{"compound": "O/Ir(111) at θ = 1/4 ML, fcc hollow sites, (2×2)", "system": "band of the C-H stretch of CH bonded to two C and Ru (the higher in wavenumber of 2 such; 8 modes per cell) at the reacting site after the step RuCp2 → C10H9Ru* + H* (RuCp2 dissociates at a C-H bond of a ring), supercell cross-section 1.0 nm²", "method": "PBEsol", "remark": "the product may have lower forms", "⟨d⟩ of the stretching bonds [Å]": 1.091}